Simulation summary

1. Sr2Ag2AsPb in P-6m2, #187: PET-MAD-S 1.6 (machine-learned potential) (remark: without LO-TO splitting) highest zone-center phonon 165 cm-1
2. ordered GaP0.8As0.2 in R3m, #160, +1.6% uniaxial strain along [1-100], other dimensions held: SevenNet-l3i5 (machine-learned potential) energy relative to the unstrained cell 2.121 meV/atom, uniaxial stress, positive in tension 1.970 GPa